Formula & Case & Functional & Mean bond length from W to the ligand's phenolic O [Å] & Mean bond length ⟨W–O$_{oxo}$⟩ [Å] & Mean W–O(hydroxo) distance [Å] & Mean W–O(aqua) distance [Å] & n$_{HB}$ donated to outer-shell waters & Count of accepted hydrogen bonds from outer-sphere water \\
\hline
uncharged aqueous species [WO(C$_6$H$_4$O$_2$)(OH)$_2$(H$_2$O)] & octahedral, singlet, ligand bound by 2 phenolic O; ligand, in any protonation state: catecholate & B3LYP-D4/C-PCM with 12 explicit outer waters & 2.022 & 1.727 & 1.870 & 2.311 & 4 & 4 \\